Computed values

formula & space group & case & functional & remark & result \\
\hline
low-density amorphous InGaZnO4 (4.75 g/cm³) & - & In atom (with a share of the trapped electrons; neighbours O at 2.07, 2.30 and 2.31 Å; nearest metal In at 2.80 Å; 1.41 Å from the defect) at an O vacancy with one H 3.0 Å away (charge -1; as H on metal; the missing O was bonded to 2 In and 1 Zn; the metals nearest to the vacant site are In at 1.4 Å, In at 2.4 Å, Zn at 2.6 Å, Ga at 3.1 Å and In at 3.7 Å) & r2SCAN & such values missed their lab check, which had only other elements; a learned potential made the glass; metals trap two of the electrons, and in HSE06 such forms are almost never as stable as charge +1 & ¹¹⁵In quadrupolar coupling constant C_Q -405 MHz; electric field gradient asymmetry parameter 0.17 \\
nickel monoaluminide & Pm-3m & Ru diffusing by the vacancy mechanism, initial Ru substitution on the Al sublattice with an Al vacancy, most stable pair places Ru on a Ni site, chemical-potential bounds set by the pure elements or zero vacancy formation energy, no other compounds considered & r2SCAN & this method missed its lab check; a lower, disordered structure isn't counted; an upper bound; diffusion in real samples may be far faster & E_a for diffusion, equilibrium c_v, Ni-rich 2.90 eV; E_a for diffusion, equilibrium c_v, Al-rich 3.95 eV \\
Sc_Ru in the outermost atomic layer of Ru(10-10) & - & - & BEEF-vdW on rescaled rev-vdW-DF2 geometries & the same calculation in rev-vdW-DF2 missed its lab check on pure metals & Sc-for-Ru substitution energy vs. solid scandium and ruthenium -1.86 eV; E_seg (vs. equivalent site 4.6 Å deep, negative when this site is preferred) -1.45 eV \\
a free-standing (101) film of 6 cation layers cut from tetragonal (P42/nmc) HfO2 & - & indexed on a 3.6 × 3.6 × 5.2 Å cell, with 2 H2O taken up on each face, doped with 2 N for O and 1 O vacancy per 45 Å² cell, dopants in the second cation layer at the face with the lower vacuum level before doping & r2SCAN on r2SCAN+rVV10 geometries & the same calculation in r2SCAN+rVV10 missed its lab check; includes the doped film's leaving its phase & energy change on dopant segregation from the middle of the slab (negative if energetically preferred) 0.042 eV per N \\
pseudomorphic Pd overlayer on clean cubic TaN(100) & - & - & rev-vdW-DF2 & the same calculation in r2SCAN+rVV10 missed its lab check on wetting; depends on the slab's thickness, as the crystal is unstable; a layer relaxed to another structure in this method; includes a change of the substrate itself; a soft, vacancy-free slab, unlike the real crystal & formation energy per atom of monolayer 2 relative to the unstrained bulk metal -0.08 eV \\
clean GaP(110) surface & - & etch step CH2F2(g) → CH2F (on 1 P) + F (on 1 Ga) (CH2F2 breaking its C-F bond), surface area of 1.25 nm² per cell & rev-vdW-DF2//r2SCAN+rVV10 & not checked against measurements & activation energy from the adsorbed state 0.84 eV; transition-state energy relative to the separated reactants 0.54 eV; barrier height for the reverse reaction 1.73 eV; highest overall barrier between any state and a later state on the energy profile 0.84 eV \\
the Mo adatom on Si-terminated C11b MoSi2(101) & - & ideal cut, lowest-energy termination & PBEsol & the same calculation in r2SCAN missed its lab check on pure metals' adatoms; this ideal face wouldn't be stable in equilibrium; may not be converged with the cell's size & diffusion activation energy parallel to [010], including the defect formation energy, for the stoichiometric crystal at 300 °C 3.00 eV \\
(La, H)-codoped Pbcn HfO2 with 6.25% of the cations replaced by La and 3.12% of the anions by H & - & fully relaxed Hf30La2O62H2 supercell, one special quasi-random structure & r2SCAN+rVV10 & not checked against measurements & energy difference from the polar Pca2_1 phase, E − E(Pca2_1) 66.5 meV per formula unit \\
ordered Hf0.5Zr0.5O2 & Pc & Si dopant on a Hf site next to a Sr dopant on a Hf site (Si_Hf–Sr_Hf), polar orthorhombic phase, Hf and Zr in alternate (001) planes, charge -1, spin 1/2, about C1 symmetry, nucleus: Zr with 7 O at 2.05 to 2.27 Å, 2.27 Å from the atom with the most spin & DD-PBE0 on HSE06 geometries & this charge is never the stable one; the isotropic part is numerically unsure by about 3 MHz; the isotropic part lacks core polarization & ⁹¹Zr isotropic hyperfine coupling constant 9.81 MHz \\
free-standing (010) slab of polar orthorhombic (Pca21) ZrO2 with 6 cation layers & - & c-polar, 2×1, unterminated surfaces, Ge for Zr at 1 per 54 Å² cell, dopants sited in the second cation layer & PBEsol on r2SCAN+rVV10 geometries & not checked against measurements & Ge dissolution energy from rutile-phase GeO2, with monoclinic ZrO2 as by-product -0.077 eV per Ge; change in vacuum-level discontinuity on dopant incorporation (surface near the dopants minus remote surface) -0.26 eV \\
wurtzite ZnO & P63mc & Ag on Zn's site next to Sn on Zn's site, charge +2, spin 1/2, about C1 symmetry, nucleus: O with 2 Zn at 1.95 to 1.99 Å, 1 Ag at 2.08 Å and 1 Sn at 2.15 Å, 2.08 Å from the atom with the most spin & r2SCAN on HSE06 geometries & in a test radical the isotropic part was over 25% off the all-electron value & ¹⁷O Fermi contact term -16.9 MHz; ¹⁷O anisotropic HFCC A_aniso (A∥ = A_iso + 2A_aniso) -14.3 MHz \\
indium gallium oxide (amorphous, 1 In per 5 Ga) & - & Ga atom (bonded to 5 O; 2.62 Å from the defect) at interstitial H (charge +1; as a hydroxyl; nearest metals Ga at 2.5 Å, In at 2.6 Å, Ga at 2.6 Å, Ga at 2.7 Å and In at 2.8 Å) & HSE06 on r2SCAN geometries & such values missed their lab check; a learned potential made the glass; the sign means little, as η is near 1 & nuclear quadrupole coupling constant C_Q of ⁷¹Ga 17.1 MHz \\
niobium & Im-3m & interstitial sulfur atom at the 1/2⟨111⟩ edge dislocation, dislocation with b = 1/2⟨111⟩ lying along ⟨112⟩ in the (110) slip plane, defect–image distance 8.0 Å along the line & PBEsol & the same calculation in r2SCAN missed its lab check in other metals & dislocation binding energy E_b (E_b > 0 means attraction) 1.36 eV \\
N on O's site near the interface of amorphous SiO2 on amorphous InGaZnO4 & - & 2.5 Å into the amorphous InGaZnO4 from interface 1, at a site bonded to 1 Ga + 1 In + 1 Zn & HSE06 & one site in one model & total spin moment in charge state -1 0.00 μ_B; distance from the N atom to its nearest bonded neighbor, Ga, in the -1 charge state 1.850 angstrom; atomic charge of N in the intrinsic atomic orbital basis, charge state -1 -1.09 e \\
Si–N bond cleavage by aqueous OH⁻ in the silicon nitride cluster model Si(OH)3-NHSiH3 & - & explicit solvation by 6 further H2O, 1 mol dm⁻³ etchant, by an associative mechanism & PBE0-D3(BJ)/SMD//B3LYP-D4 & this method missed its lab check; ωB97M-V's Si-N barriers are far below those from measured etch rates & Gibbs free energy barrier at 25 °C (largest rise from the reactants or any preceding minimum) 65.3 kJ/mol; log10 of the per-bond transition state theory rate in s⁻¹ at 25 °C in 1 M etchant 1.4 \\
α-cristobalite SiO2(101) with 4.9 Q³ silanols/nm² & - & surface O atom (bonded to Si, and to N of the adsorbate; 0.1 Å above the adsorbate-free surface's top heavy atom) beside reacted atomic N (turned into NH (with H from the slab, on O)), at a coverage of 0.61/nm² & PBEsol ΔSCF on r2SCAN+rVV10 geometries & its lab check passed, but had no case like this; other products may be lower & O 1s binding energy (referenced to the vacuum level of the adsorbate-free surface, calibrated to one measured line) 539.73 eV; ΔE_B(O 1s) relative to the substrate line 1.79 eV \\
V_O in a-In-W-O (In:W = 5:1) & - & - & DD-PBE0 & a learned potential made the glass; not checked against measurements & σ over sites of the lowest single-hop barrier for vacancy migration, charge +2 0.40 eV \\
wurtzite Al0.67Sc0.33N with Ca on 2.08% of the cation sites and Si on 2.08% of the cation sites & - & stress-free, one quasi-random Al30Sc16SiCaN48 cell, lowest unconstrained path found for polarization reversal in 48 formula units & r2SCAN+rVV10 & not checked against measurements & polarisation switching barrier 69.8 meV per formula unit \\
near-interface Ge vacancy in SiO2/Si0.75Ge0.25(110) (Si0.75Ge0.25 pseudomorphic to Si) & - & depth 2.8 Å in Si0.75Ge0.25 from interface 1, 4 Si nearest neighbours & TASK & one site in one model; one charge is only metastable; the defect moves or rebonds away from this site; a nearby site is lower; a lower state of another sort isn't counted; the same calculation in HSE06 missed its lab check & E_t − E_v (+2/+1), Si0.75Ge0.25 -0.16 eV \\
pristine Rh(111) slab & - & band of the in-plane vibration of H bonded to three Rh (the higher in wavenumber of 2 such; one mode per cell) at the reacting site before the step OMe* + H* → MeOH (earlier: MeOH dissociates at a bond to H), in-plane cell area of 1.0 nm² & r2SCAN+rVV10 & such values missed their lab check in r2SCAN+rVV10 & ω_harm 844 cm^-1; harmonic wavenumber with deuterium substituted for hydrogen 598 cm^-1 \\
zinc blende ZnO co-doped with 8.33% Na and 8.33% Al on the cation sites & - & fully relaxed Zn40Na4Al4O48 supercell, one special quasi-random structure & r2SCAN+rVV10 & - & ECN(Zn) 3.9; mean bond distance of Zn to its bonded neighbours 1.964 angstrom; ECN(Al) 3.9; mean bond distance of Al to its bonded neighbours 1.786 angstrom; ECN(Na) 4.0; mean bond distance of Na to its bonded neighbours 2.178 angstrom \\
the aqueous cleavage of the Si-O bond of Si(CH2NH2)(OH)2-OSiH3 (a cluster model of a low-k film or a silane's monolayer) by OH⁻ & - & 3 further explicit waters, etchant at 1 mol/L, associative path & ωB97M-V/SMD//B3LYP-D4 & this method missed its lab check & log10 k_Eyring (second order, per bond, k in L mol⁻¹ s⁻¹, dilute limit, 25 °C) 5.4 \\
terminal O atom attached to only one Si near the a-SiO2/monolayer MoS2 heterointerface & - & 0.5 Å from interface 1 on the amorphous SiO2 side & HSE06+D3(BJ) & one site in one model; a metastable level; includes a wider rearrangement of the stack; not converged with the cell's size; this method missed its lab check & mass-weighted atomic displacement on charge capture or emission, ΔQ (+1/0) 3.5 amu^½ Å \\
bilayer of GaSe-type GaInSe2 (Se-Ga-In-Se from the bottom) on ZrSe2 in AbC AccA stacking & - & stacking order: bottom → top, anions: uppercase, in-plane lattices: strained to match & r2SCAN+rVV10 & not checked against measurements & calculated bandgap 0.84 eV \\